First-principles data

crystal & symmetry & system & method & result \\
\hline
ScRhSi$_{3}$ & Cmmm & Pt substituting for Rh (Pt$_{\mathrm{Rh}}$), 25% Pt-doped & HSE12s & density of states within about 0.4 eV of the Fermi level 0.289 states/eV per atom \\
Sc$_{3}$SeS$_{2}$ & Immm & (001) slab, 5.6 Å thick film & GGA-PBEsol & work function 2.9 eV \\
MnAsS4 & - & Sn substituting for As in a sheet, 1 in 6 & DFT-LDA & density of states within about 0.4 eV of the Fermi level 0.230 states/eV per atom; spin polarisation near the Fermi level -23.05 %; net spin moment of the cell 13.44 μB; largest spin moment on one atom 2.865 μB \\
Cu3AsS4 & I-42m & Pb substituting for Cu (site 1 of 2), 1 in 15 & GGA-PBEsol & substitution energy 1.0 eV \\